First-principles data

According to TASK, an O vacancy plus 2 H close to the interface between SiO2 and 4H-polytype SiC(11-20) (z = 0.6 Å into amorphous SiO2, with z = 0 at interface 1) (remark: one site in one model; shallow levels aren't counted; the passivant doesn't stay bonded at the defect; the defect moves or rebonds away from this site) has a most stable defect charge state at the valence-band edge of 4H-SiC of 1 e and a thermodynamically stable charge state with the Fermi level at the 4H-SiC CBM of 0.00 e.